Calculated properties

PBEsol run on Si0.5Ge0.5(100) with OH bonded to each dimer's Si and H bonded to its Ge, alternating from side to side along the dimer row, band of the bend of GeH bonded to three Si (2 modes per cell) at the reacting site after the step O-H* + HfCl4 → O-HfCl3* + HCl, 1.2 nm² cell (remark: one random arrangement of the alloy; the product may have lower forms) finished: harmonic vibrational frequency (intensity-weighted average) = 536 cm^-1
r2SCAN on HSE06 geometries run on monoclinic ZrO2 (P21/c, monoclinic), O_i–Nb_Zr, charge 0, spin 1/2, about C1 symmetry, nucleus: Zr with 8 O at 2.05 to 2.38 Å, 2.19 Å from the atom with the most spin (remark: this charge is never the stable one; the isotropic part lacks core polarization; in a test radical the isotropic part was over 25% off the all-electron value) finished: ⁹¹Zr anisotropic hyperfine coupling constant b (A∥ = a + 2b) = 0.48 MHz
ωB97X-D3(BJ) run on gas-phase protolytic ligand exchange between IrCl3 and (CH3)3CNH2 forming Ir((CH3)3CNH)Cl2 and HCl finished: R_Ir–Cl (reacting bond in reactant 1) = 2.18 Å, Mayer bond index for the Ir-Cl bond that reacts in the first reactant = 1.14, q(Ir) (Hirshfeld, reactant 1) = 0.28 e, internuclear distance of the reacting H–N bond in the second reactant = 1.02 Å, Mayer bond order of the reacting H-N bond in the second reactant = 0.99
dielectric-dependent range-separated hybrid r2SCAN run on an adatom of Au on free-standing monolayer WS2 (2H) under 2% biaxial tension (remark: a charge is only barely stable; such values missed their lab check) finished: acceptor level (0/−) above Ev = 2.39 eV, acceptor level (0/−) below Ec = 0.03 eV, vacuum-referenced (0/-1) charge transition level = -3.93 eV
LAK ΔSCF on r2SCAN geometries run on indium zinc oxide (amorphous, 1 In per 5 Zn), Zn atom (neighbours O at 1.91, 1.96 and 2.13 Å; H at 1.79 Å; nearest metal Zn at 2.67 Å; 1.79 Å from the defect) at an O vacancy holding one H (charge -1; as H on metal; the missing O was bonded to 1 In and 3 Zn; nearest metals Zn at 1.8 Å, Zn at 2.0 Å, Zn at 2.2 Å, In at 2.7 Å and Zn at 3.0 Å) (remark: not checked against measurements; a learned potential made the glass; it may ionize in a larger cell; metals trap two of the electrons, and in HSE06 such forms are almost never as stable as charge +1; includes a lasting rearrangement of the glass; without the cell's charged background, about 0.2 eV higher per unit of positive charge) finished: Zn 2p XPS binding energy shift vs. the mean over Zn atoms in the defect-free film = 0.52 eV
ωB97M-V/SMD//B3LYP-D4 run on cleavage of the Si–N bond in the cluster model Si(SiH3)3–NHSiH3 of silicon-rich nitride by the anion OH⁻ in water, 3 further explicit waters, etchant at 1 mol/L, associative path (remark: this method missed its lab check; the change with temperature is unreliable; ωB97M-V's Si-N barriers are far below those from measured etch rates) finished: activation free energy at 80 °C (largest rise from the reactants or any earlier minimum) = 71.5 kJ mol⁻¹, log10 of the pseudo-first-order Eyring rate constant per bond in s⁻¹ at 80 °C and 1 mol/L etchant = 2.3
rev-vdW-DF2 run on reaction Al(N(CH3)2)3* → Al(N(CH3)2)2* + N(CH3)2* on Al-terminated θ-CuAl2(001) precovered with 2.2 Me-amd per nm², 1.83 nm² cell, Me-amd: N,N'-dimethylacetamidinate (remark: this method missed its lab check on clean surfaces' barriers; the layer rearranges into a higher form than its reference, and a lower one may exist; the layer has a lower arrangement that the search missed) finished: activation energy from the adsorbed reactant = 1.19 eV
r2SCAN+rVV10 run on ZrO2 with the monoclinic P21/c structure and dual cation substitution by La (12.5%) and W (6.25%), stress-free, one quasi-random Zr26La4W2O64 cell (remark: the monoclinic phase is strongly distorted) finished: volumetric mass density = 6.114 g cm⁻³, effective IR-active phonon frequency = 267 cm^-1
harmonic transition-state theory on r2SCAN+rVV10//rev-vdW-DF2 run on the reaction (CH3)2NNH2* → CH3N(CH2)NH2* + H* on Ru(0001) precovered with 1.3 cod per nm², 1.59 nm² cell, cod: 1,5-cyclooctadiene (remark: the same calculation in rev-vdW-DF2 missed its lab check on clean surfaces' barriers; any barrier to entering the layer is left out; may be too fast, as any rise to the separated fragments isn't counted) finished: log10 of the reactive uptake coefficient at 300 °C, excluding site blocking by the layer = 0.0
RPBE run on Cu in place of an interfacial Al atom in the Al3Sc(111)/Ti(0001) coincidence cell, one solute atom per 0.87 nm², matched at 1:4 surface cells, rotated by 0°, Ti strained by -1.6% and -1.6% (remark: not checked against measurements; an idealized interface, with no sites tried inside the Ti) finished: E_seg,min (from a substitutional site in bulk Al3Sc, negative if bound) = 0.25 eV
r2SCAN with HSE06 band edges run on zircon-type ZrSiO4, Pd_Zr defect (remark: less sure for a partly filled d or f shell; the host's gap may be too narrow) finished: acceptor level (0/−) above Ev = 2.03 eV, acceptor level (0/−) below Ec = 4.42 eV, double acceptor level (−/2−) above Ev = 3.13 eV, double acceptor level (−/2−) below Ec = 3.31 eV
r2SCAN+rVV10 run on GaN(0001) with OH on three of every four top Ga atoms and H2O on the fourth, with adsorbed Mo(CO)6, coverage 0.95 per nm², intact (remark: the slab has an unscreened polarization field; the surface is metastable, as it has a lower form) finished: deformation energy of the substrate = 0.01 eV, adsorbate contribution to the deformation energy = 0.01 eV, interaction energy (E_int) of the distorted fragments, adsorbate and surface = -0.45 eV, nonlocal correlation contribution to the adsorption energy (dispersion) = -0.33 eV
PBE0-D3(BJ)/SMD//B3LYP-D4 run on reaction GeF3-GeH3 + H2O (Ge-Ge cleavage, aqueous, Ge cluster model), 3 further explicit waters, in pure water, associative path (remark: this method missed its lab check) finished: relative Gibbs energy of the post-reaction complex (25 °C, separated reactants as zero) = 38.7 kJ mol⁻¹
r2SCAN+rVV10 run on InP(110)-supported Pd_3 cluster (bare support), lowest form found, including any reaction with the surface (remark: this method missed its lab check; it reacts with the surface, and a lower structure may well be missing; this method wrongly makes the bulk metal magnetic) finished: energy per atom above the bulk-metal reference = 0.31 eV
r²SCAN run on one H trapped in an O vacancy in amorphous SnO2, mean over sites, Fermi level at the conduction band minimum, against ½O2 and ½H2 (remark: a learned potential made the glass; not checked against measurements) finished: energy of formation for charge state +1 = 2.53 eV
PBEsol + non-self-consistent spin-orbit coupling on rescaled r2SCAN geometries run on NbAs (I41md, tetragonal), self-supporting film (orientation (001), thickness 2.95 nm), 20 atomic layers, unlike faces with the top one Nb-terminated, with 8.3 H atoms/nm² adsorbed in an ordered layer on the top face (remark: functionals differ widely on its moments) finished: DOS at EF per conductor atom = 0.277 states/(eV atom)